With RPBE//rev-vdW-DF2, we obtain for Si2Cl6(ads) → SiCl2SiCl3(ads) + Cl(ads) on Si-terminated Mo3Si(110) at an Cl precoverage of 7.4 nm⁻² (supercell area of 1.35 nm²) (remark: the barrier may be too high, as the path starts above the reactants' lowest state; the layer rearranges into a higher form than its reference, and a lower one may exist; the reactant is unbound in this method, so this means little) an E_a from the adsorbed reactant of 3.68 eV.
Calculations on Si2Cl6 decomposition (Si2Cl6* → 2 SiCl3*) on Co/Si-terminated CoSi(100) predosed with 3.4 PF3 per nm² (supercell area of 1.17 nm²) with harmonic transition-state theory on r2SCAN+rVV10//rev-vdW-DF2 (remark: the same calculation in rev-vdW-DF2 missed its lab check on clean surfaces' barriers; the barrier may be far too high, as the path may not begin at the reactant's lowest pose; the slab's lower magnetic state isn't used; may be too fast, as any rise to the separated fragments isn't counted; further bonds break past the saddle) yield a log10(k_f/s⁻¹) at 200 °C of -8.7, a log10(k_f/s⁻¹) at 300 °C of -5.0, a log10(k_f/s⁻¹) at 400 °C of -2.4 and a log10 of the reactive sticking coefficient at 300 °C, neglecting site blocking by the layer of -12.9.